Simulation summary

1. (10-10) hexagonal indium mononitride surface, 9.3 Å thick: r2SCAN E_surf 1.4 J/m^2